DFT results

Compound & Space group & Case & Functional & IP [eV] \\
\hline
cubic calcium nitride & - & (111) surface & r²SCAN & 2.38 \\
monoclinic arsenic(III) telluride & - & (100) surface & r²SCAN & 4.87 \\
BaCu3O4 (barium copper oxide) & Cmmm & (001) surface & r²SCAN & 2.05 \\
Mg2SiO4 (magnesium orthosilicate) & Imma & (110) surface & r²SCAN & 5.72 \\
Zn3TeSe2 & Imm2 & (010) surface & r2SCAN+rVV10 & 5.75 \\
Cs2SrCdI6 (cesium strontium cadmium iodide) & P-3m1 & (10-10) surface & r2SCAN+rVV10 & 5.77 \\
Be4SiC3 & R-3m & (10-14) surface & r²SCAN & 3.72 \\
GaAlTeSe2 & Cc & (010) surface & r2SCAN+rVV10 & 5.15 \\
NiCoMnMo4B7N7S8Cl6 & P-3 & (0001) surface & r2SCAN+rVV10 & 5.88 \\
ZnGa2S4 (zinc thiogallate) & Fd-3m & (111) surface & PBEsol & 5.71 \\
Li5InO4 (lithium indium oxide) & Pmmn & (011) surface & r²SCAN & 5.03 \\
Ba3Mn2As2Te2 & R-3m & (10-17) surface & r²SCAN & 3.77 \\
AgInSn2As4 (silver indium tin arsenide) & I-4 & (100) surface & r2SCAN+rVV10 & 5.00 \\
Bi3FeO6 (bismuth iron oxide) & Cmc2_1 & (110) surface & r2SCAN+U & 5.39 \\
LiSrCuGeSe4 & I-4 & (100) surface & r2SCAN+rVV10 & 5.31 \\
CdFe2SnO6 (cadmium iron tin oxide) & Pbcm & (100) surface & r2SCAN+U & 5.22 \\
antifluorite disodium oxide & - & (111) surface & r²SCAN & 3.16 \\
Cd2TeS & I-42d & (110) surface & r2SCAN+rVV10 & 5.87 \\
KCuTe (potassium copper telluride) & P6_3/mmc & (11-24) surface & r²SCAN & 3.65 \\
La2MoO6 (lanthanum molybdenum oxide) & R-3 & (0001) surface & r²SCAN & 6.97 \\
Ba2MgO3 (barium magnesium oxide) & C2/c & (010) surface & r²SCAN & 2.93 \\
CaSiF6 (calcium silicofluoride) & R-3 & (01-12) surface & r²SCAN & 9.50 \\
Rb5Zr4F21 (rubidium zirconium fluoride) & P2_1 & (100) surface & r2SCAN+rVV10 & 8.10 \\
alpha-magnesium sulphate & - & (112) surface & r2SCAN+rVV10 & 8.34 \\
As2Se3 & C2/m & (100) surface & r2SCAN+D4 & 5.26 \\
Mn7SiO16 & Cmmm & (661) surface & r2SCAN+U & 6.78 \\
Fr2CsScF6 (francium cesium scandium fluoride) & Fm-3m & (111) surface & r²SCAN & 6.14 \\
NaTlBr4 (sodium thallium bromide) & P2_12_12_1 & (100) surface & r2SCAN+rVV10 & 7.28 \\
BaSb2Te4 & I-42d & (100) surface & r²SCAN & 4.81 \\
La2GdO4 (lanthanum gadolinium oxide) & P-3m1 & (0001) surface & r²SCAN & 3.93 \\
GeSiH2 & P2_13 & (210) surface & r²SCAN & 5.01 \\
Bi3Sb5Te2Se7S3 & P2_1/m & (001) surface & r2SCAN+rVV10 & 5.79 \\